Nb4O6Sr [P4/mmm] (r2SCAN structure) was studied in LAK, where its G/A (ballistic) across (001) equals 0.0339 ×10¹⁵ S/m², its G/A (ballistic) across (100) equals 0.345 ×10¹⁵ S/m², its G/A (ballistic) across (110) equals 0.345 ×10¹⁵ S/m², its G/A (ballistic) across (101) equals 0.334 ×10¹⁵ S/m² and its G/A (ballistic) across (111) equals 0.340 ×10¹⁵ S/m².
ScAgGe [P-62m] (r2SCAN structure) was studied in r2SCAN + spin-orbit coupling, where its G/A (ballistic) across (0001) equals 0.120 ×10¹⁵ S/m², its G/A (ballistic) across (10-10) equals 0.0550 ×10¹⁵ S/m², its G/A (ballistic) across (11-20) equals 0.0539 ×10¹⁵ S/m² and its G/A (ballistic) across (10-11) equals 0.106 ×10¹⁵ S/m².
Within HSE06, SrGe2 [P-3m1] (r2SCAN structure) is found to have a G/A (ballistic) across (0001) of 0.0437 ×10¹⁵ S/m², a G/A (ballistic) across (10-10) of 0.0766 ×10¹⁵ S/m², a G/A (ballistic) across (11-20) of 0.0767 ×10¹⁵ S/m² and a G/A (ballistic) across (10-11) of 0.0666 ×10¹⁵ S/m².
Within r2SCAN, AsCuLi2 [P6_3/mmc] (r2SCAN structure) is found to have a G/A (ballistic) across (0001) of 0.0547 ×10¹⁵ S/m², a G/A (ballistic) across (10-10) of 0.141 ×10¹⁵ S/m², a G/A (ballistic) across (11-20) of 0.142 ×10¹⁵ S/m² and a G/A (ballistic) across (10-11) of 0.133 ×10¹⁵ S/m².
Al2CuMg [Cmcm] (r2SCAN structure, axes a < c < b) was studied in LAK, where its G/A (ballistic) across (111) equals 0.652 ×10¹⁵ S/m².
Within r2SCAN + spin-orbit coupling, LaNiP [P6_3/mmc] (r2SCAN structure) is found to have a G/A (ballistic) across (0001) of 0.127 ×10¹⁵ S/m², a G/A (ballistic) across (10-10) of 0.331 ×10¹⁵ S/m², a G/A (ballistic) across (11-20) of 0.330 ×10¹⁵ S/m² and a G/A (ballistic) across (10-11) of 0.325 ×10¹⁵ S/m².
Within r2SCAN, LaRh [Cmcm] (r2SCAN structure, axes a < c < b) is found to have a G/A (ballistic) across (001) of 0.303 ×10¹⁵ S/m², a G/A (ballistic) across (100) of 0.260 ×10¹⁵ S/m², a G/A (ballistic) across (010) of 0.193 ×10¹⁵ S/m², a G/A (ballistic) across (110) of 0.256 ×10¹⁵ S/m², a G/A (ballistic) across (101) of 0.281 ×10¹⁵ S/m² and a G/A (ballistic) across (011) of 0.300 ×10¹⁵ S/m².
Pt2SiY [Pnma] (r2SCAN structure, axes c < b < a) was studied in LAK, where its G/A (ballistic) across (001) equals 0.351 ×10¹⁵ S/m², its G/A (ballistic) across (100) equals 0.247 ×10¹⁵ S/m², its G/A (ballistic) across (010) equals 0.368 ×10¹⁵ S/m², its G/A (ballistic) across (110) equals 0.303 ×10¹⁵ S/m², its G/A (ballistic) across (101) equals 0.312 ×10¹⁵ S/m² and its G/A (ballistic) across (011) equals 0.335 ×10¹⁵ S/m².
Within HSE06, Al2CNb3 [P4_132] (r2SCAN structure) is found to have a G/A (ballistic) across (001) of 0.217 ×10¹⁵ S/m², a G/A (ballistic) across (110) of 0.206 ×10¹⁵ S/m² and a G/A (ballistic) across (111) of 0.206 ×10¹⁵ S/m².
Within PBEsol, B2 HfRu (r2SCAN structure) is found to have a G/A (ballistic) across (001) of 0.350 ×10¹⁵ S/m², a G/A (ballistic) across (110) of 0.345 ×10¹⁵ S/m² and a G/A (ballistic) across (111) of 0.341 ×10¹⁵ S/m².
Within HSE06, B4FeSc [Pbam] (r2SCAN structure, axes c < a < b) is found to have a G/A (ballistic) across (001) of 0.0737 ×10¹⁵ S/m², a G/A (ballistic) across (100) of 0.0973 ×10¹⁵ S/m², a G/A (ballistic) across (010) of 0.108 ×10¹⁵ S/m², a G/A (ballistic) across (110) of 0.105 ×10¹⁵ S/m², a G/A (ballistic) across (101) of 0.0868 ×10¹⁵ S/m² and a G/A (ballistic) across (011) of 0.0790 ×10¹⁵ S/m².
Within LAK, Rh8Zn5B4 [Cmmm] (r2SCAN structure, axes c < a < b) is found to have a G/A (ballistic) across (111) of 0.518 ×10¹⁵ S/m².
Within r2SCAN, In4LaNi [Cmcm] (r2SCAN structure, axes a < c < b) is found to have a G/A (ballistic) across (001) of 0.414 ×10¹⁵ S/m², a G/A (ballistic) across (100) of 0.445 ×10¹⁵ S/m², a G/A (ballistic) across (010) of 0.304 ×10¹⁵ S/m², a G/A (ballistic) across (110) of 0.436 ×10¹⁵ S/m², a G/A (ballistic) across (101) of 0.429 ×10¹⁵ S/m² and a G/A (ballistic) across (011) of 0.393 ×10¹⁵ S/m².
Within r2SCAN, GePtY [Pnma] (r2SCAN structure, axes b < a < c) is found to have a G/A (ballistic) across (001) of 0.343 ×10¹⁵ S/m², a G/A (ballistic) across (100) of 0.387 ×10¹⁵ S/m², a G/A (ballistic) across (010) of 0.544 ×10¹⁵ S/m², a G/A (ballistic) across (110) of 0.501 ×10¹⁵ S/m², a G/A (ballistic) across (101) of 0.370 ×10¹⁵ S/m² and a G/A (ballistic) across (011) of 0.508 ×10¹⁵ S/m².
Within HSE06, hexagonal Laves phase LuRe2 (r2SCAN structure) is found to have a G/A (ballistic) across (0001) of 0.600 ×10¹⁵ S/m², a G/A (ballistic) across (10-10) of 0.482 ×10¹⁵ S/m², a G/A (ballistic) across (11-20) of 0.494 ×10¹⁵ S/m² and a G/A (ballistic) across (10-11) of 0.542 ×10¹⁵ S/m².
CaGeNi [P4/nmm] (r2SCAN structure) was studied in LAK, where its G/A (ballistic) across (001) equals 0.339 ×10¹⁵ S/m², its G/A (ballistic) across (100) equals 0.727 ×10¹⁵ S/m², its G/A (ballistic) across (110) equals 0.731 ×10¹⁵ S/m², its G/A (ballistic) across (101) equals 0.652 ×10¹⁵ S/m² and its G/A (ballistic) across (111) equals 0.683 ×10¹⁵ S/m².